{"formula": "bare GaAs (001) slab with a c(4×4)β surface reconstruction", "case": "neutral O atom on As's site, 1.28 nm² cell", "xc": "rev-vdW-DF2//r²SCAN+rVV10", "remark": "r2SCAN+rVV10 missed its lab check; includes a rearrangement of the surface", "E_seg(8→4) (negative = favourable) [eV]": -0.74}